Calculated properties

C34H24Te2 [C2/c]
functional: LDA
average electron effective mass: 1.22 m_0

AlGa₂P₃ [#8]
functional: PBEsol+D3(BJ)
remark: doubtful
average electron effective mass: 0.28 m_0

AlTlSrSe₄ [#125]
functional: SG4
remark: doubtful: the gap is so narrow that the bands may be inverted
average electron effective mass: 0.14 m_0

NaAs3O4I2 [Amm2], at 4 GPa
functional: TASK
average electron effective mass: 0.36 m_0

Ti₃HfO₈ [#71], +1.6% strain along the [100] axis, no transverse cell relaxation
functional: r2SCAN+D3(BJ)-ATM
remark: doubtful
average electron effective mass: 1.11 m_0

trigonal Ge₂Bi₂Te₅, -1.6% (0001) biaxial strain
functional: GGA-PBEsol
average electron effective mass: 0.16 m_0

GeO₂ [#61], lattice parameters set to TiO₂ values
functional: r²SCAN
average electron effective mass: 0.19 m_0

PbFCl-type LaSF, +1% biaxial (001) strain at constant perpendicular cell length
functional: GGA-PBEsol
average electron effective mass: 0.45 m_0

Al₂Ge₂O₇ [#96]
functional: OFR2
average electron effective mass: 0.33 m_0

TaScO₄ [#4], under +4.5% shear between [100] and [010]
functional: GGA-PBEsol
average electron effective mass: 1.99 m_0

InBiS₃ [#160], lattice parameters set to BiInSe₃ values
functional: HISS+SOC
average electron effective mass: 0.38 m_0

TlNiAlF6 [P312], +3.6% biaxial strain in the (0001) plane, other dimensions held
functional: mBJ
average electron effective mass: 6.91 m_0

W₂HfS₈ [#164]
functional: r2SCAN+D3(BJ)
average electron effective mass: 0.79 m_0

Hf4ZrSe10, sheet, +3% biaxial strain in its plane
functional: GGA-PBEsol
remark: doubtful
average electron effective mass: 0.38 m_0

PdS₆Br₂ [#2]
functional: LDA
average electron effective mass: 1.06 m_0

CdB₂O₄ [#87], -3.6% [001] uniaxial strain
functional: TASK
average electron effective mass: 0.71 m_0

Rb3KIn4As4H4 [R3m]
functional: GGA-PBEsol
average electron effective mass: 0.08 m_0

SiSe₂ [#15]
functional: r²SCAN
average electron effective mass: 0.45 m_0

In₂KCsF₆ [#146]
functional: LDA
remark: doubtful
average electron effective mass: 0.67 m_0

ZrSrN₂ [#122], under 1.5 GPa pressure
functional: r²SCAN
average electron effective mass: 0.59 m_0

Pb₄SrBaO₆ [#38]
functional: HSE06
average electron effective mass: 0.38 m_0

Y₂SeO₅ [#39]
functional: r2SCAN+D3(BJ)
average electron effective mass: 1.78 m_0

CdPbF₄ [#123]
functional: mBEEF
average electron effective mass: 0.52 m_0

Sn₂PbSrK₂O₇ [#143]
functional: r²SCAN
average electron effective mass: 0.85 m_0

C2H8ClN5O [P-1], -4.5% uniaxial strain along [001]
functional: rVV10
remark: doubtful: the cell isn't fully relaxed
average electron effective mass: 3.97 m_0

HfCe₂O₆ [#164]
functional: r2SCAN+rVV10
remark: doubtful
average electron effective mass: 4.34 m_0

Y3O4Br [P4/mmm]
functional: r²SCAN
average electron effective mass: 0.45 m_0

Al₆SbAs₅ [#146]
functional: GGA-PBEsol
average electron effective mass: 0.14 m_0

Hg₃CdS₄ [#215], lattice parameters set to MgHg₃S₄ values
functional: TASK
average electron effective mass: 0.11 m_0

Pb4MgS5 [I4]
functional: LAK
average electron effective mass: 0.33 m_0

BaPbTe2 [P4/mmm]
functional: GGA-PBEsol
average electron effective mass: 0.14 m_0

Sc2OIBr [C2/m]
functional: r2SCAN+D3(BJ)
remark: doubtful: the gap is so narrow that the bands may be inverted
average electron effective mass: 1.42 m_0